- L12 TiCo3 [Pm-3m], -1.5% biaxial strain in the (110) plane: DFT-r2SCAN (remark: doubtful) average DOS within approximately ±0.2 eV of the Fermi level 0.824 states/eV per atom, avg. Fermi velocity v<sub>F</sub> 2.846 10⁵ m/s, spin polarization near E<sub>F</sub> -91.78 %, largest on-site spin moment 1.310 μB, strain energy E<sub>s</sub> 6.739 meV/atom, mean in-plane stress σ<sub>∥</sub> (positive = tensile) -6.003 GPa
- MnPd<sub>2</sub>Ag [P4/mmm], at 16 GPa: TASK average DOS within approximately ±0.2 eV of the Fermi level 0.262 states/eV per atom, avg. Fermi velocity v<sub>F</sub> 8.257 10⁵ m/s, spin polarization near E<sub>F</sub> 0.95 %, largest on-site spin moment 4.248 μB